With HSE, we obtain for rhombohedral K₂RhInH₆ (R3m) an E_form of -0.21 eV/atom.